{"compound": "CsTaTe2", "space_group": "P21/m", "method": "r2SCAN", "ratio of the density of states at the Fermi level to its mean on the emptier side": 1.05, "mean density of states on the emptier side [per eV per atom]": 0.27}